Calculated properties

| formula | case | functional | remark | IR intensity per cell with the field normal to the surface [km/mol] |
|---|---|---|---|---|
| α-cristobalite SiO2(101) with 4.9 single silanols per nm² | band of the bend of CH bonded to two C and Ru (mixed with the C-C stretch of CH bonded to two C and Ru; the 4th highest in wavenumber of 6 such; 2 modes per cell) at the reacting site before the step O-Ru(C5H5)(CO)2* + H2O → O-Ru(OH)(CO)2* + CpH (earlier: RuCpEt(CO)2 binds at O-H and loses Et as C2H6), 1.6 nm² cell | rev-vdW-DF2 | not checked against measurements | 11 |